Calculated properties

Crystal, Space group, System, Functional, Remark, "Distance from the S atom to its nearest neighbour, Hf (charge 0) [Å]", Displacement of the S atom from the lattice site (charge 0) [Å], "Distance from the S atom to its nearest neighbour, Hf (charge -2) [Å]", Displacement of the S atom from the lattice site (charge -2) [Å]
HZO, P-1, "O-site S, an ordered alloy, on the 2i site with 1 Hf + 2 Zr + 1 O neighbours at a mean 2.20 Å", HSE, this charge state isn't settled, 2.38, 0.77, 2.38, 1.19